DFT results

[GGA-PBE] La-Co-Ni-Zn compound LaCo2Ni2Zn (Ama2) (remark: doubtful: it includes the strain energy of another functional's geometry): enthalpy of mixing ΔH_mix from the P-6m2 end members LaNi4Zn and LaCo4Zn = 24.97 meV atom⁻¹